PBEsol+D3(BJ) gives BiSbI₆ [R3] (remark: doubtful: it includes the strain energy of another functional's geometry) a mixing energy relative to BiI₃ and SbI₃ in the R3̄ structure of -0.065 meV per atom.